When an ordered monolayer of the thiol C12H26S (R-SH → RS* + H*, R = dodecyl, H* on a surface anion) on bare wurtzite ZnO(10-10) (molecules packed at 3.98 per nm², 2 to a cell) is calculated with BEEF-vdW on rev-vdW-DF2 geometries (remark: this kind of calculation missed its lab check; such changes were mostly too negative), the ΔWF upon coating (vacuum-level offset, band bending not included) is -0.61 eV. We ran HSE06 ΔSCF on r2SCAN+rVV10 geometries on an O atom (bonded to Mo, and to Ti of the surface) of intact adsorbed MoO2Cl2 on pristine (101) facet of anatase TiO2 (coverage 0.86 × 10¹⁴ cm⁻²) (remark: not checked against measurements; partly dissociated, with a bond stretched by over 18%) and found that its O 1s core-electron binding energy shift (ΔCEBE) relative to O bound to Mo in an isolated MoO2Cl2 molecule is -2.06 eV. When the reaction N-[C3H7Cl2Si]* + MoO2Cl2 → N-MoOCl2(O[C3H7Cl2Si])* at a full inhibitor layer of trichloro(propyl)silane (bound by Si(nPr)Cl3 + H* → SiC3H7Cl2* + HCl; 2.6 per nm²) on amorphous Si3N4 with 4.3 NH2 and 4.3 NH per 100 Å² of surface (slab cell with a surface area of 1.16 nm²) is calculated with r2SCAN+rVV10 (remark: one patch of a glass that a learned potential made; the slab has a lower form), the reacting Si-O distance at the transition state is 1.68 Å, the reacting Mo-N distance at the transition state is 2.14 Å and the reacting Si-N distance at the transition state is 2.30 Å. When an As atom (bonded to 3 H, and to Ir of the surface) of intact adsorbed AsH3 on Ir(111), with a quarter layer of O in fcc hollows (2×2) (coverage 0.98 per nm²) is calculated with PBEsol ΔSCF on r2SCAN+rVV10 geometries (remark: not checked against measurements), the XPS chemical shift of As 3d5/2 vs. As bonded to 3 H in AsH3(g) (adsorbate-free surface work function added) is -0.75 eV. When tetrakis(dimethylamido)hafnium adsorbed on a full inhibitor layer of butylphosphonic acid (bound by BuPO3H2 + OH* → PC4H10O3* + H2O; 0.7 per nm²) on methylated a-SiO2 (SiOCH model) with 2.8 Si-CH3 and 1.4 OH per nm² (slab cell with a surface area of 1.45 nm²) is calculated with r2SCAN+rVV10 (remark: one patch of a glass that a learned potential made; the slab may have a lower form), the shortest Hf–H distance between the molecule and the surface (Hf in the molecule, H in the surface) is 3.40 Å, the height of the precursor's Hf relative to the undisturbed layer's topmost non-H atom is 1.4 Å and the q_Bader of the adsorbed molecule is 0.02 e. When an Y-site vacancy in orthorhombic yttrium monosilicide (YSi) (No. 63) is calculated with r2SCAN meta-GGA (remark: this method missed its lab check on diffusion in compounds; a lower path may exist), the E_m along b is 2.62 eV and the Q_b (formation plus migration), stoichiometric composition at 300 °C is 4.70 eV. When a substrate-free (001) film of beta-Ga2O3 (C2/m) made up of 6 cationic layers (2×1 slab supercell, top and bottom each binding 2 NH3 per 37 Å² cell, (hkl) in the 12.2 × 3.0 × 5.8 Å setting) is calculated with r2SCAN+rVV10 (remark: not checked against measurements; sensitive to the arrangement of H), the average cation Bader charge in cation layer 1 (counted from the surface with the higher vacuum level) is 1.91 e, the average cation Bader charge in cation layer 2 (counted from the surface with the higher vacuum level) is 1.95 e, the average cation Bader charge in cation layer 3 (counted from the surface with the higher vacuum level) is 1.96 e, the average cation Bader charge in cation layer 4 (counted from the surface with the higher vacuum level) is 1.96 e, the average cation Bader charge in cation layer 5 (counted from the surface with the higher vacuum level) is 1.96 e and the average cation Bader charge in cation layer 6 (counted from the surface with the higher vacuum level) is 1.92 e. When a substitutional Zr impurity at the La site in hexagonal lanthana (spin-polarized, total moment 1 μB at charge state 0 and 0 μB at charge state -1) is calculated with DD-r2SCAN (remark: the host also self-traps holes; such values missed their lab check), the vertical optical emission energy, defect to valence band, charge -1 before capture is 4.47 eV. When an O vacancy in amorphous InGaZnO4 of low density (5.53 g/cm³) (168-atom sample no. 6, Fermi level at the conduction band minimum, against ½O2) is calculated with r2SCAN meta-GGA (remark: a learned potential made the glass; not checked against measurements), the combined formation (lowest) and long-range migration energy, E_f + E_b, in the +2 charge state is 3.45 eV. When B migration by the interstitial mechanism in CuAu-I ordered InGaAs2 (P-4m2) (an ordered alloy, path: the lowest for long-range travel within one plane, charge +1) is calculated with r2SCAN meta-GGA (remark: not checked against measurements), the migration barrier is 1.03 eV, the migration volume (positive if pressure raises the barrier) is 0.5 Å^3, the ∂E_m/∂ε_biax in the (001) plane, tensile strain positive is 133 meV/%, the (∂E_m/∂ε)_min over orientations, uniaxial stress along [100] in the tetragonal setting, tension positive is 41 meV/% and the (∂E_m/∂ε)_max over orientations, uniaxial stress along [100] in the tetragonal setting, tension positive is 90 meV/%. We ran r2SCAN meta-GGA on an O atom (neighbours Ga at 1.85 Å (which has 4 O), Zn at 2.06 Å (4 O), In at 2.08 Å (5 O)) in amorphous In-Ga-Zn-O (In:Ga:Zn = 3:1:2) (quenched structure 6, no defects) (remark: not checked against measurements; a learned potential made the glass) and found that its initial-state ΔBE(O 1s) vs. the O mean in the defect-free film is 0.21 eV. When the gas-phase dissociative electron attachment e⁻ + BBr2(SH) → BBr2⁻ + SH is calculated with B2GP-PLYP-D3(BJ)//ωB97X-D3(BJ) (remark: not checked against measurements), the 0 K thermochemical threshold energy is 2.91 eV. We ran HSE06-D3//r2SCAN+rVV10 on GeH4 on Si0.5Ge0.5(100)-(2×1):H, one H on every dimer atom (non-dissociative adsorption, θ = 0.82 nm⁻²) (remark: not checked against measurements; one random arrangement of the alloy) and found that its adsorption energy (negative if bound) is -0.32 eV. We ran RPBE on r2SCAN geometries on an Ta atom dissolved interstitially in amorphous Ti37Al27C36 (relaxed from the largest voids, site-averaged) (remark: not checked against measurements; a learned potential made the glass) and found that its E_sol (ref. bulk Ta) is 0.06 eV. We ran harmonic transition-state theory on r2SCAN+rVV10//rev-vdW-DF2 on the elementary step HCN* + * → CH* + N* on TaSi2(10-12) with Si termination (remark: the same calculation in rev-vdW-DF2 missed its lab check on barriers) and found that its log10(k_f/s⁻¹) at 200 °C is 3.8, its log10(k_f/s⁻¹) at 300 °C is 5.5, its log10(k_f/s⁻¹) at 400 °C is 6.7 and its log10 of the reaction probability per incident gas molecule at 300 °C is 0.0. We ran r2SCAN meta-GGA on gallium-doped Hf0.5Zr0.5O2 in the polar Pca2_1 phase, Ga on 6.25% of cation sites with compensating V_O on 1.56% of O sites (uniform cation-plane-crossing switching path through Pbcm (oxygen crosses), (001) film, ε_biax = +1%, one quasirandom Hf15Zr15Ga2O63 cell) (remark: the same calculation in r2SCAN+rVV10 missed its lab check; real films switch at far lower fields) and found that its intrinsic coercive field from max. dE/dP along the path, forward switching is 18.0 MV/cm and its intrinsic coercive field for backward switching, from the steepest slope of the energy path is 16.1 MV/cm. When an O atom (bonded to 1 In, 1 Ga and 1 Zn; 3.31 Å from the defect) at interstitial H (charge -1; as H on metal; nearest metals Zn at 1.8 Å, In at 1.9 Å, Zn at 2.9 Å, Ga at 3.0 Å and Zn at 3.2 Å) in amorphous In-Ga-Zn-O (In:Ga:Zn = 1:1:2) is calculated with r2SCAN meta-GGA (remark: such values missed their lab check; a learned potential made the glass; usually not the lowest form at this charge), the NQCC C_Q for ¹⁷O is 4.80 MHz and the η (EFG) is 0.22. When Ti substituting for one Al atom at a depth of 2.8 Å in Al-terminated RuAl(100) is calculated with rev-vdW-DF2, the Ti height above the topmost atoms of the clean surface is -2.86 Å, the off-site relaxation distance of titanium is 0.04 Å, the shortest Ti–Ru distance is 2.58 Å, the shortest Ti–Al distance is 2.88 Å, the Bader charge on Ti is 1.33 e and the largest shift in a host atom's position is 0.04 Å. When Si-terminated tetragonal WSi2(112) with one W atom 3.1 Å below the surface replaced by In is calculated with BEEF-vdW on rescaled rev-vdW-DF2 geometries (remark: the same calculation in rev-vdW-DF2 missed its lab check on pure metals; metastable, as a structure with a displaced host atom lies lower), the reaction energy of In-for-W substitution by InH3 gas, with 3/2 H2(g) and solid W as by-products is 1.71 eV and the E_seg (vs. equivalent site 5.1 Å deep, negative when this site is preferred) is -0.57 eV. We ran harmonic transition-state theory on RPBE//rev-vdW-DF2 on Mo–ring bond cleavage in adsorbed Mo(cyclo[C(CH2)CHCHCHCHCH]) on Mo(110), giving Mo* and cyclo[C(CH2)CHCHCHCHCH]* and found that its log10(k_f/s⁻¹) at 200 °C is 6.3, its log10(k_f/s⁻¹) at 300 °C is 7.5, its log10(k_f/s⁻¹) at 400 °C is 8.3 and its log10 k_b (s⁻¹ per site, unit coverages) at 300 °C is 5.6. We ran ωB97M-V//ωB97X-D3(BJ) on the gas-phase dissociation AlCpCl⁻ (rearranged) → AlCl⁻ + Cp (remark: not checked against measurements) and found that its energy change on dissociation at 0 K is 3.37 eV. We ran transition-state theory with Eckart tunneling on ωB97M-V//ωB97X-D3(BJ) on the vapor-phase conversion of SiCl4 and SiH3 into SiCl3 and SiH3Cl by an abstraction mechanism and found that its log10 P_rxn (per collision, T = 100 °C, high-pressure limit) is -12.8, its log10 P_rxn (per collision, T = 200 °C, high-pressure limit) is -10.7, its log10 P_rxn (per collision, T = 300 °C, high-pressure limit) is -9.3 and its log10 P_rxn (per collision, T = 400 °C, high-pressure limit) is -8.3. We ran PBEsol on r2SCAN geometries on Rh on Mo's site in amorphous MoN (mean over sites) (remark: not checked against measurements; a learned potential made the glass; only 2 sites gave a value; sites were chosen for an easy hop of the host's atom) and found that its vacancy binding energy, E_b, with a neighbouring Mo vacancy (positive if attractive) is 0.24 eV and its difference in vacancy-mediated diffusion activation energy from Mo self-diffusion, taken as barrier difference less vacancy binding energy is -0.80 eV. We ran r2SCAN+rVV10 on orthorhombic (oIII, Pca2_1) Hf0.5Zr0.5O2 with 6.25% of its oxygen sites left vacant without charge compensation (stress-free, Hf16Zr16O60 SQS supercell, one configuration) and found that its effective coordination number of hafnium is 6.6, its mean bond length around Hf is 2.130 Å, its effective coordination number of zirconium is 6.0, its mean bond length around Zr is 2.136 Å, its effective coordination number of oxygen is 3.4 and its mean bond length around O is 2.131 Å. We ran RPBE on niccolite (nickel arsenide) (remark: the lattice has imaginary phonons at 295 K in one or more functionals) and found that its lattice constant a is 3.6776 Å and its c is 5.0856 Å. Experimentally, it has a = 3.618, c = 5.034 Å (niccolite, 298 K, X-ray diffraction). When Au on Cu's site in Cu2O (Pn-3m) (with the pure elements as reservoirs) is calculated with HSE06 hybrid DFT (remark: not checked against measurements), the defect formation energy with E_F halfway between the VBM and CBM is 1.08 eV, the favoured charge state with the Fermi energy at the middle of the band gap is 0.00 e and the defect formation energy at the valence band maximum (q = 0) is 1.08 eV. When a Ga atom (bonded to 4 O; 2.80 Å from the defect) at an O vacancy holding two H (charge +2; as one H on metal and a hydroxyl; the missing O was bonded to 3 Ga; nearest metals Ga at 1.6 Å, Ga at 2.0 Å, Ga at 2.3 Å, Zn at 3.1 Å and Ga at 3.2 Å) in amorphous Ga-Zn oxide (Ga:Zn = 2:1) is calculated with LAK on r2SCAN geometries (remark: such values missed their lab check; a learned potential made the glass), the ⁷¹Ga quadrupolar coupling constant C_Q is -9.6 MHz. We ran ωB97M-V//ωB97X-D3(BJ) on Cl⁻ production by DEA to gas-phase GeOCl2 with GeOCl as the neutral fragment (remark: not checked against measurements) and found that its 0 K thermochemical threshold energy is -0.31 eV. We ran ωB97M-V/SMD//B3LYP-D4 on the third transition state in the aqueous cleavage of the Si-Si bond of SiF3-SiH3 (a cluster model of silicon) by F⁻ (3 further explicit waters, etchant at 1 mol/L, associative path; at this point: Si-Si breaks and 2 H transfers) and found that its Si-Si WBO (bond to leaving group) is 0.13, its central Si atomic charge (IAO) is 2.03 e and its intrinsic atomic orbital (IAO) charge of the departing silicon is -0.27 e. We ran r2SCAN-D4//ωB97X-D3(BJ) on the gas-phase dissociative ionization e⁻ + Pd(allyl)F → Pd(allyl) + F⁺ + 2 e⁻ (remark: not checked against measurements) and found that its 0 K thermochemical threshold energy is 22.21 eV. When a 4-layer stack of H-MoTe2 in AbA BcB CbC BcB stacking (bottom-up stacking notation, uppercase anions) is calculated with rev-vdW-DF2 (remark: not checked against measurements), the ΔV (electrostatic potential averaged over atomic sites, layer 2 − layer 1, counted from the bottom) is -45.5 mV, the ΔV (electrostatic potential averaged over atomic sites, layer 3 − layer 2, counted from the bottom) is -1.8 mV and the ΔV (electrostatic potential averaged over atomic sites, layer 4 − layer 3, counted from the bottom) is -9.7 mV. When gaseous ZnEt2(NH3) (name: amminediethylzinc) is calculated with ωB97X-D3(BJ), the Zn partial atomic charge (Hirshfeld) is 0.41 e, the net charge on each ethyl moiety from Hirshfeld population analysis is -0.29 e and the partial charge carried by the NH₃ ligand in the Hirshfeld scheme is 0.17 e.